Simulation summary

optB88-vdW//rev-vdW-DF2 run on reaction Mo(PhMe)2* → Mo(cyclo[C(CH2)CHCHCHCHCH])(PhMe)* + H* on Mo(110) (remark: the same calculation in rev-vdW-DF2 missed its lab check) finished: activation barrier from the adsorbed reactant = 0.47 eV, energy of the transition state relative to the gas-phase reactant = -1.47 eV
rev-vdW-DF2 run on 2×1-reconstructed (100) face of silicon with one hydrogen atom chemisorbed on every dimer atom, band of the Mo-Cl stretch of Cl bonded to Mo (mixed with the motion of the slab's own bonds; one mode per cell) at the reacting site after the step Si-H* + MoCl5 → Si-MoCl4* + HCl, supercell cross-section 1.2 nm² (remark: the product may have lower forms) finished: mean length of the stretching bonds = 2.317 Å
ωB97M-V/C-PCM//B3LYP-D4 with no outer waters and a literature proton hydration energy run on aqueous half-reaction [Fe(OH)3(H2O)3] + e⁻ ⇌ [Fe(OH)3(H2O)]⁻ + 2 H2O (remark: the same calculation in ωB97M-V/SMD missed its lab check) finished: standard reduction potential vs SHE = -0.03 V
rev-vdW-DF2 with HSE06 band edges run on cubic dysprosium oxide (Ia-3, #206), B on the O site, using elemental reference phases for the atomic chemical potentials (remark: the guest's 4f shell is frozen; not checked against measurements) finished: formation energy with Fermi level in mid gap = 5.90 eV, most stable charge with Fermi level in mid gap = 3 e
rev-vdW-DF2//r2SCAN+rVV10 run on (01-12) surface of InF₃, ligand transfer F* + Si(CH3)4 → CH3* + SiF(CH3)3, which hands CH3 to a top In atom (originally bonded to 6 F), 1.17 nm^2 surface supercell (remark: not checked against measurements) finished: adsorption energy before reaction (negative if bound) = -0.33 eV, reaction energy (from the separated reactants to the separated products) = -0.24 eV, reaction energy (from the separated reactants to the adsorbed products, before desorption) = -1.09 eV, desorption energy of the gaseous product = 0.85 eV
ωB97M-V/SMD//B3LYP-D4 run on splitting of Si(CH₃)(OH)₂–OSi(OH)₃ (a cluster mimicking low-k organosilica) at the Si–O bond by H₃PO₄ under aqueous conditions, extra explicit waters: 3, etchant: 1 M, mechanism: associative (remark: this method missed its lab check; the change with temperature is unreliable) finished: Gibbs energy barrier at 80 °C (largest rise from the reactants or any minimum reached first) = 97.8 kJ/mol, log10 of the Eyring rate per bond in s⁻¹ (80 °C, 1 mol/L of etchant) = -1.6, Gibbs energy barrier at 160 °C (largest rise from the reactants or any minimum reached first) = 116.4 kJ/mol, log10 of the Eyring rate per bond in s⁻¹ (160 °C, 1 mol/L of etchant) = -1.1
LAK on r2SCAN geometries run on N-doped 3C-SiC (F-43m) with 3.7% of the Si sites substituted (1.8×10²¹ cm⁻³), neutral impurities periodically arranged on sites of 3m symmetry, undoped crystal's r2SCAN cell dimensions, no spin-orbit interaction (remark: not checked against measurements; the valence band edge is ill-defined) finished: calculated mean energy of the minority-spin impurity band in the gap (above the valence band edge) = 0.33 eV, calculated bottom of the minority-spin impurity band in the gap (above the valence band edge) = -0.29 eV, calculated top of the minority-spin impurity band in the gap (above the valence band edge) = 0.73 eV, filling of the minority-spin impurity band in the gap = 100 %, share on N of the minority-spin impurity band in the gap = 22 %, share on N's neighbors of the minority-spin impurity band in the gap = 27 %
r2SCAN (VASP) run on cubic germanium (Fd-3m, #227), interstitial platinum at an extrinsic stacking fault (ESF) on the (111) plane, 0 charge state, referenced to its preferred site in the bulk (remark: not checked against measurements) finished: site energy (0.0 Å from the fault's middle, beside 6 Ge) = -0.021 eV, site energy (1.7 Å from the fault's middle, beside 6 Ge) = -0.170 eV, site energy (4.9 Å from the fault's middle, beside 6 Ge) = -0.164 eV, site energy (11.5 Å from the fault's middle, beside 6 Ge) = 0.006 eV
PBEsol ΔSCF on r2SCAN+rVV10 geometries run on Cu(100), with half a layer of Cl in fourfold hollows (c(2×2)), surface Cl atom (bonded to 4 Cu; level with the surface's top heavy atom; one of 8 alike) finished: core-level Cl 2p3/2 binding energy (from the Fermi level, calibrated to one measured line) = 198.52 eV
r2SCAN meta-GGA run on trigonal Cu₂Al₃ (P-3m1, #164), vacancy on the Al sublattice (remark: this method missed its lab check on diffusion in compounds; its lowest form is Cu vacancy plus Cu on Al's site) finished: effective formation energy (stoichiometric crystal at 300 °C) = 0.39 eV
r2SCAN meta-GGA run on orthorhombic LuOsB₂ (Pnma, #62), relaxed using the r2SCAN functional, b the shortest axis and c the longest finished: mean Fermi velocity = 2.49 ×10⁵ m/s
r2SCAN+rVV10 run on Dy-doped rutile TiO₂ with 2 Dy replacing Ti and 1 O vacancy per 12 formula units, most stable configuration found, cell and ions fully relaxed, P1 symmetry, ideal rutile axes (a ≤ b) (remark: not checked against measurements; the rutile cell is partly reconstructed; the rutile cell can't hold a distortion that may lower it; undoped rutile TiO2 comes out much too soft; includes local shifts around the defects) finished: mean polar displacement of Ti along a = 0.037 Å, mean polar displacement of Ti along b = 0.048 Å, mean polar displacement of Ti along c = 0.018 Å